Calculated properties

Zn2Cd3SeTe4 (space group R3m, #160), (11-20) face, 6.6 Å film / HSE06 / calculated direct band gap: 2.319 eV
AlAu5 (space group P-62m, #189), (10-10) face, 12.9 Å film / r²SCAN (remark: doubtful) / WF: 5.0 eV
Al3Y5C4 (space group P4/mbm, #127) / PBEsol / density of states within about 0.4 eV of the Fermi energy: 0.343 states/eV per atom
NbFrF6 (space group R-3, #148), (11-20) face, 4.1 Å film / HSE06 / calculated direct band gap: 7.646 eV
Ga4Zr8CN3 (space group P-3m1, #164), V_Zr (q = 0) (site 3 of 4), 48-atom cell, from the pure elements / HSE06 (remark: doubtful: it includes the strain energy of another functional's geometry) / defect formation enthalpy ΔHf: 3.7 eV
CuCd2GaTe4 (space group I-42m) / HSE06 / unit cell dimension a: 6.284 Å / c-axis length: 12.70 Å / theoretical density: 5.753 g/cm^3 / average nearest-neighbor distance: 2.684 Å / average nearest-neighbor distance around Te (CN = 4): 2.733 Å
Mo4CrTaC4 (space group P2/m, #10) / BLYP / density of states within about 0.4 eV of the Fermi energy: 0.640 states/eV per atom / degree of spin polarisation around EF: 13.19 % / largest local spin magnetic moment μ_spin: 1.574 μ_B
Magnéli phase Ti6O11 (space group P-1, #2) / OFR2 (remark: doubtful: it includes the strain energy of another functional's geometry) / formation enthalpy: -3.2 eV per atom [experiment: formation enthalpy = -5248.1 kJ/mol (298 K)]
Hf2Se3Te (space group P3m1, #156), P_Te (site 1 of 2), 1 in 8 / HSE06+D3(BJ) / density of states within about 0.4 eV of the Fermi energy: 0.085 states/eV per atom
BaSi2 (space group Pnma), Mo substituting for Si (site 1 of 3), 1 in 16 / PBEsol / largest local spin magnetic moment μ_spin: 0.974 μ_B
AlLaSi2 (space group P-3m1, #164), (11-20) face, 6.2 Å film / BEEF-vdW (remark: doubtful) / density of states within about 0.2 eV of the Fermi energy: 0.318 states/eV per atom
LaYBiTe (space group R3m), (11-20) surface, 4.5 Å film / PBEsol / density of states within about 0.2 eV of the Fermi energy: 0.724 states/eV per atom
Zn3Cd2S2Se3 (space group R3m, #160), (11-20) face, 6.0 Å film / r²SCAN / VBM depth below vacuum: 6.0 eV
Ca6SeTeS4 (space group C2, #5) / r²SCAN / formation enthalpy: -2.3 eV per atom
Zn2Cd8S2Te5Se3 (space group C2, #5) / Stillinger-Weber (force field) / GH: 26.44 GPa / isotropic Young's modulus in the Voigt–Reuss–Hill (VRH) scheme: 67.89 GPa / highest Γ-point phonon frequency of the simulation cell: 360.9 cm⁻¹ / ΔE_mix vs. Imm2 Cd4ZnSTe4 and Imm2 Cd4ZnSSe4: 3.158 meV per atom / Poisson's ratio (Voigt–Reuss–Hill average): 0.284 / longitudinal sound speed in the polycrystalline material: 3.940 km/s
fluorite-type In2Pt / r²SCAN / density of states within about 0.4 eV of the Fermi energy: 0.402 states/eV per atom
Nb4TiC4 (space group I4/m, #87), Si_C, 1 in 16 / WC (remark: doubtful: it includes the strain energy of another functional's geometry) / substitution energy E_sub: 3.2 eV
ZnRhY6 (space group C2/m, #12), Ag_Zn, 1 in 4 / r2SCAN+SOC / density of states within about 0.4 eV of the Fermi energy: 1.184 states/eV per atom
MoTe2 (molybdenum ditelluride) (space group P-6m2, #187) / LDA / orientationally averaged effective hole mass (harmonic average): 2.099 m_e
Ti2HfN2 (space group Immm, #71), (100) face, 4.6 Å film / r2SCAN+D3(BJ)-ATM+SOC (remark: doubtful: it includes the strain energy of another functional's geometry) / surface energy per unit area: 3.2 J/m^2
RuK2F2Cl4 (space group C2/m, #12), H_i (q = 0), 36-atom cell, from the pure elements / r²SCAN / defect formation enthalpy ΔHf: 2.3 eV
TiNb15 (space group Pm-3m), neutral Nb vacancy (site 2 of 4), 32-atom cell / r²SCAN / average outward movement of the atoms coordinating the defect site: -0.161 Å / largest atomic shift in the host crystal: 0.161 Å
Mg4Co (space group Pm-3m, #221) / r²SCAN / density of states within about 0.4 eV of the Fermi energy: 0.519 states/eV per atom / single-crystal elastic constant C11: 109.0 GPa / single-crystal elastic constant C44: 2.75 GPa
CuThPO (space group P4/nmm, #129), (100) face, 7.7 Å film / r2SCAN+D4 / surface energy per unit area: 1.7 J/m^2
Pt14NbTa (space group P4/mmm, #123), Ta_Pt (q = 0) (site 4 of 5), 32-atom cell / OFR2 / density of states within about 0.4 eV of the Fermi energy: 0.788 states/eV per atom
Zn4S3Te (space group R3m, #160), Cl_Te (site 2 of 2), 1 in 6 / r2SCAN+SOC (remark: doubtful: it includes the strain energy of another functional's geometry) / substitution energy E_sub: 0.3 eV
MgCN2 (magnesium cyanamide) (space group Pnma, #62), (010) face, 6.5 Å film / HSE06 / surface energy per unit area: 0.6 J/m^2
PtAg3 (space group C2/m) / BEEF-vdW / density of states within about 0.2 eV of the Fermi energy: 0.338 states/eV per atom / Fermi velocity averaged over the Fermi surface: 8.549 10⁵ m/s
TlHgCl, (100) film, about 9 Å thick (on the ordered crystal's own axes), with Br for the outermost Cl / LDA / VBM depth below vacuum: 5.5 eV
Hf2Se3 (space group Cc, #9), P_Se (site 3 of 6), 1 in 24 / BEEF-vdW / density of states within about 0.4 eV of the Fermi energy: 0.452 states/eV per atom
Sn2ZnNiPt2La3 (space group Amm2, #38), (010) face, 19.4 Å film / r2SCAN+rVV10 / WF: 2.7 eV
Zn8BeTe9 (space group R3m, #160), far pair / r²SCAN / defect–defect interaction energy (negative if attractive): -0.050 eV